When Pca2₁ ZrO2 with 6.25% B on cation sites, compensated by vacancies on 1.56% of O sites (unstressed, disorder represented by a single Zr30B2O63 quasirandom cell) is calculated with LDA (remark: not checked against measurements), the lattice constant a is 5.207 Å, the b lattice parameter is 5.002 Å and the lattice constant c is 5.037 Å.
We ran PBEsol on HSE06 geometries on the vacancy–vacancy complex (Va_Zn–Va_Zn) in indium gallium zinc oxide [P2/m] (Ga and Zn ordered in rows, charge -1, spin 1/2, about C1 symmetry, nucleus: O with 1 O at 1.31 Å and 1 In at 2.27 Å, part of the defect and with the most spin) and found that its isotropic ¹⁷O HFCC is -20.4 MHz, its A_dip(¹⁷O) (A∥ = A_iso + 2A_dip) is -80.5 MHz, its C_Q(¹⁷O) is 14.2 MHz and its local spin population from Voronoi analysis is 0.484 electrons.
When an O atom (bonded to 1 In, 1 Ga and 2 Zn; 2.59 Å from the defect) at interstitial H (charge -1; as H on metal; nearest metals Zn at 1.7 Å, In at 2.0 Å, Ga at 2.5 Å, Zn at 3.0 Å and In at 3.1 Å) in amorphous In-Ga-Zn oxide (In:Ga:Zn = 4:2:3) is calculated with r2SCAN (remark: such values missed their lab check; a learned potential made the glass; usually not the lowest form at this charge; includes a lasting rearrangement of the glass), the ¹⁷O quadrupole coupling constant (C_Q) is -1.79 MHz and the η_Q is 0.78.
We ran ωB97M-V//ωB97X-D3(BJ) on the gas-phase dissociative ionization e⁻ + SiMe2(OH)2 → SiMe(OH)2⁺ + CH3 + 2 e⁻ (remark: not checked against measurements) and found that its 0 K thermochemical threshold energy is 10.31 eV.
We ran ωB97M-V//ωB97X-D3(BJ) on gas-phase bond cleavage in SnF3(NH2)⁻ yielding SnF2(NH2) + F⁻ (remark: not checked against measurements) and found that its 0 K dissociation energy is 3.06 eV.
When Ge-O bond breaking by H2PO4⁻(aq) in GeO2 modeled as a Ge(OH)3-OGe(OH)3 cluster (3 additional explicit water molecules, 1 M etchant, associative mechanism) is calculated with ωB97M-V/SMD//B3LYP-D4 (remark: this method missed its lab check), the Gibbs free energy of association of the separated reactants into the reactant complex at 25 °C is -13.0 kJ mol⁻¹, the ΔG of TS1 for Ge-O bond formation at 25 °C with respect to the separate reactants is 2.7 kJ mol⁻¹, the Gibbs free energy of the first intermediate (adduct) relative to the separated reactants at 25 °C is -12.1 kJ mol⁻¹, the relative Gibbs energy of TS2 (hydrogen transfer, 25 °C, separated reactants as zero) is 23.4 kJ mol⁻¹, the Gibbs free energy of the second intermediate (adduct) relative to the separated reactants at 25 °C is 15.9 kJ mol⁻¹ and the Gibbs free energy of the product complex relative to the separated reactants at 25 °C is -3.8 kJ mol⁻¹.
When the reaction AsH3(g) → AsH2* + H* (dissociative adsorption; AsH2 goes to the Ge atom and H to the Si atom) at the two atoms of one dimer (bare Si and bare Ge) on clean Si0.5Ge0.5(001)-(2×1), coherently strained to the Si lattice constant (−2.0%) (lateral cell area of 2.36 nm²) is calculated with transition-state theory on r²SCAN+rVV10 (remark: this method missed its lab check on barriers; a higher saddle may lie on the way; one random arrangement of the alloy), the log₁₀ of the rate of crossing the barrier from the gas, per free site, in s⁻¹, at p = 1 Torr and T = 400 °C is 2.0, the log₁₀ of the rate of crossing the barrier from the gas, per free site, in s⁻¹, at p = 1 Torr and T = 600 °C is 2.3, the log₁₀ of the rate of crossing the barrier from the gas, per free site, in s⁻¹, at p = 1 Torr and T = 800 °C is 2.6 and the log₁₀ of the rate of crossing the barrier from the gas, per free site, in s⁻¹, at p = 1 Torr and T = 1000 °C is 2.8.
When the insertion channel of the gas-phase SiCl2 + AlH(CH3)2 reaction leading to Al(SiHCl2)(CH3)2 is calculated with r²SCAN-D4//ωB97X-D3(BJ), the molar reaction enthalpy Δ_rH at T = 298 K is -157.4 kJ mol⁻¹.
When Cl at the Σ7 (321)[-111] symmetric tilt grain boundary in bcc Mo (solute concentration at the boundary of 1 atom/0.93 nm²) is calculated with r2SCAN (remark: only its sign was checked against measurements), the change in Griffith work of interfacial separation per solute atom (Rice-Wang, negative if embrittling), solute at the energetically preferred site on either fracture surface is -4.46 eV and the change in the Griffith work of interfacial separation due to the solute (most stable site on either fracture surface) is -0.77 J m-2.
We ran HSE06 on the lutetium rhodium carbide LuRh3C [Pm-3m] (at the r2SCAN equilibrium geometry) and found that its v_F (Fermi-surface average) is 5.84 ×10⁵ m/s.
When AlClI2 adsorbed on Al-terminated γ-TiAl(110) is calculated with r²SCAN+rVV10//rev-vdW-DF2 (remark: the same calculation in rev-vdW-DF2 missed its lab check; the slab's lower magnetic state isn't used), the adsorption energy, with more negative values meaning stronger binding is -2.35 eV and the ΔE_f [Al(s), HCl(g), HI(g), H2(g) reference] is -5.27 eV.
When an Al atom (in C2H6Al; bonded to 2 C, and to 3 N of the surface) of the adsorbed product of the step N-H* + AlMe3 → N-AlMe2* + CH4 on (0001)-oriented β-Si3N4 with surface concentrations of 6.0 × 10¹⁴ NH2/cm² and 6.0 × 10¹⁴ NH/cm² (adsorbed at a surface density of 0.67 × 10¹⁴ per cm²) is calculated with HSE06 ΔSCF on r²SCAN+rVV10 geometries (remark: its lab check passed, but had no case like this; its calibration, in a metal, may not carry over; the product may have lower forms), the BE(Al 2p3/2) relative to E_vac of the surface prior to adsorption (single-line experimental calibration) is 76.62 eV.
We ran DD-PBE0 on HSE06 geometries on Ti on Hf's site in HfZrO4 [Pc] (polar orthorhombic phase, Hf and Zr in alternate (001) planes, charge +2, spin 1, about C1 symmetry, nucleus: O with 2 Zr at 2.02 to 2.26 Å and 1 Hf at 2.12 Å, 2.68 Å from the atom with the most spin) (remark: a lower, rearranged state exists) and found that its isotropic ¹⁷O HFCC is -4.05 MHz, its A_dip(¹⁷O) (A∥ = A_iso + 2A_dip) is -4.64 MHz, its C_Q(¹⁷O) is 1.82 MHz and its local spin population from Voronoi analysis is 0.059 electrons.
We ran transition-state theory on optB88-vdW//r²SCAN+rVV10 on RuO4 adsorbed on a full inhibitor layer of 3-hexyne (bound by hexyne → C6H9* + ½ H2; 2.7 per nm²) on bare copper(111) (1.48 nm² surface unit cell, gas-phase pressure of 10 Pa) (remark: not checked against measurements; the inhibitors move aside, over an unknown barrier; with estimated vibrations) and found that its base-10 logarithm of the equilibrium fractional coverage of the intact adsorbate at 250 °C, without reactions is 0.0.
When Si3H8* → SiH3SiHSiH3* + H* on the Si-terminated NiSi2(111) surface is calculated with rev-vdW-DF2 (remark: not checked against measurements), the surface reaction energy ΔE, each adsorbate in its own cell is -0.76 eV.
When the aqueous conversion of [Ru(C10H12N2O8)(H2O)]⁻ (octahedral, doublet, ligand bound by 2 amine N and 3 carboxyl O) to [Ru(C10H12N2O8)]⁻ (octahedral, doublet, ligand bound by 2 amine N and 4 carboxyl O) (balanced by liquid water; ligand, in any protonation state: ethylenediaminetetraacetate) is calculated with PBE0-D3(BJ)/SMD//B3LYP-D4 with no outer waters (remark: not checked against measurements), the standard Gibbs energy difference (products − reactants) at 25 °C is -14.4 kJ mol⁻¹.